| crystal | symmetry | theory | computed E_gap [eV] |
|---|---|---|---|
| orthorhombic GeTa3C3Sn | #38 | HISS | 0.00 |